| compound | space group | method | Re(ε) at 633 nm | Im(ε) at 633 nm |
|---|---|---|---|---|
| Ir5TiMg2Si2 | P4/mbm, #127 | r2SCAN meta-GGA | 8.2 | 19 |
| Y2PdAg | Fm-3m | r2SCAN meta-GGA | -3.2 | 7.5 |
| hexagonal Mo5Si3 | - | r2SCAN meta-GGA | 4.2 | 21 |
| AuLaCaSi3 | Fmmm, #69 | r2SCAN meta-GGA | 11 | 15 |
| AuNi3Y4 | Pmm2, #25 | r2SCAN meta-GGA | -3.4 | 18 |
| CdTb | Pm-3m, #221 | r2SCAN meta-GGA | 0.33 | 17 |
| Sn2Pd5La2 | P4/mmm, #123 | r2SCAN meta-GGA | -2.7 | 18 |
| Ba5Ge3F | I4/mcm | r2SCAN meta-GGA | 4.4 | 16 |
| BaCu4Ge2 | Cmmm | r2SCAN meta-GGA | -2.9 | 14 |
| RhSb3 | Im-3 | r2SCAN meta-GGA | 26 | 29 |
| Al6Cu4La | P-6m2, #187 | r2SCAN meta-GGA | -9.8 | 32 |
| Mg3ZnIn | C2/m | r2SCAN meta-GGA | -37 | 21 |